## CsLiH4SO5 [Cm, No. 8], (001) in-plane biaxial strain of +3%, no out-of-plane cell relaxation
PET-OMat-S+D3(BJ) (machine-learned potential) results
strain energy E_s: 5.558 meV atom⁻¹
average in-plane stress (σ_xx + σ_yy)/2 (tensile > 0): 1.697 GPa

## Ga4P2SbAs [Cm], -2.4% biaxial strain in the (001) plane
PET-OMAD-S (machine-learned potential) results
strain energy E_s: 10.27 meV atom⁻¹
average in-plane stress (σ_xx + σ_yy)/2 (tensile > 0): -3.058 GPa